Simulation summary

Task: estimate the PBEsol result for the (110) La2YNi surface in No. 62 (d_slab = 8.6 Å).
Answer: average nearest-neighbour interatomic distance 2.676 Å, distance between the top and bottom atomic planes of the slab 6.502 Å and min. internuclear distance 2.575 Å

Q: What does r²SCAN give for the (0001) Pd6AuIn8 surface in No. 148 (d_slab = 11.0 Å)?
A: The average nearest-neighbour interatomic distance is 2.727 Å, the distance between the top and bottom atomic planes of the slab is 9.204 Å and the min. internuclear distance is 2.708 Å.

Task: estimate the PBEsol result for a (10-10) slab of RhIn2 (about 13 Å thick, with aluminum in place of the outermost indium).
Answer: average nearest-neighbour interatomic distance 2.618 Å, thickness between the outermost atoms 10.60 Å and substituent–host NN distance in the slab 2.419 Å

Q: What does PBEsol give for the (110) Fe5Pt2PdNi2 surface in No. 123 (d_slab = 5.6 Å)?
A: The average nearest-neighbour interatomic distance is 2.483 Å, the distance between the top and bottom atomic planes of the slab is 3.859 Å and the min. internuclear distance is 2.368 Å.

Q: What does r²SCAN give for the (110) RuRhZnSn surface in No. 216 (d_slab = 4.4 Å)?
A: The average nearest-neighbour interatomic distance is 2.622 Å, the distance between the top and bottom atomic planes of the slab is 2.647 Å and the min. internuclear distance is 2.585 Å.

Q: What does PBEsol give for a (311) slab of Li2O (about 14 Å thick, with sodium in place of the outermost lithium)?
A: The average nearest-neighbour interatomic distance is 1.919 Å, the thickness between the outermost atoms is 13.81 Å and the substituent–host NN distance in the slab is 2.094 Å.

Task: estimate the HSE06 result for the (11-20) Na3LaCl6 surface in No. 148 (d_slab = 14.0 Å).
Answer: average nearest-neighbour interatomic distance 2.731 Å, distance between the top and bottom atomic planes of the slab 12.92 Å and min. internuclear distance 2.631 Å

Task: estimate the PBEsol result for the (010) AgSnCrSe3 surface in No. 63 (d_slab = 14.4 Å).
Answer: average nearest-neighbour interatomic distance 2.532 Å, distance between the top and bottom atomic planes of the slab 12.43 Å and min. internuclear distance 2.418 Å

Task: estimate the r²SCAN result for the (110) YTi2Co3 surface in No. 123 (d_slab = 10.5 Å).
Answer: average nearest-neighbour interatomic distance 2.500 Å, distance between the top and bottom atomic planes of the slab 9.600 Å and min. internuclear distance 2.323 Å

Task: estimate the HSE06 result for the (010) Rb2CaZn2Se4 surface in No. 12 (d_slab = 4.1 Å).
Answer: average nearest-neighbour interatomic distance 2.622 Å, distance between the top and bottom atomic planes of the slab 4.180 Å and min. internuclear distance 2.306 Å

Task: estimate the HSE06 result for the (11-20) Al2WO6 surface in No. 162 (d_slab = 4.8 Å).
Answer: average nearest-neighbour interatomic distance 1.753 Å, distance between the top and bottom atomic planes of the slab 4.138 Å and min. internuclear distance 1.699 Å

Q: What does r²SCAN give for the (010) surface of CoPt2Ge4 in C2/m (8.3 Å film)?
A: The average nearest-neighbour interatomic distance is 2.364 Å, the distance between the top and bottom atomic planes of the slab is 6.765 Å and the min. internuclear distance is 2.271 Å.